compound	symmetry	theory	calculated band gap [eV]
half-Heusler ScNiBi	F-43m	HSE06 hybrid DFT	0.27
ordered Sn0.875Ge0.125O2	#71	HSE06 hybrid DFT	2.93
Cu2C6N5H4Br	#9	r²SCAN+rVV10	1.34
B5Bi3O12	#62	HSE06+D3	4.80
bismuth(III) arsenate	#88	HSE06 hybrid DFT	4.41
Li5S4Y	#71	r2SCAN meta-GGA	2.82
In2O6SnZn	#146	HSE06 hybrid DFT	2.95
AgF6S16Sb	#15	an optimally tuned hybrid with spin-orbit coupling	4.85